Compound; System; Theory; Remark; Arrhenius activation energy for reaction from the adsorbed state (400 °C) [eV]; log10(A / s⁻¹) for the reaction from the adsorbed state at 400 °C; Base-10 logarithm of the unimolecular rate constant from the adsorbed state in s⁻¹ at 400 °C; log10 of the reactive sticking coefficient at 400 °C
amorphous SiO2 surface with an OH density of 4.1 nm⁻²; "reaction O-[C5H13O2Si]* + MoCl5 → O-MoCl4* + [C5H13O2Si]Cl at a full inhibitor layer of trimethoxy(propyl)silane (bound by Si(nPr)(OMe)3 + H* → SiC5H13O2* + CH4O; 2.8 per nm²), 1.45 nm² cell, gas at 10 Pa"; transition-state theory on r²SCAN+rVV10; "not checked against measurements; an unconfirmed saddle; one patch of a glass that a learned potential made; the slab has a lower form; with estimated vibrations"; 2.28; 12.2; -4.9; -18.5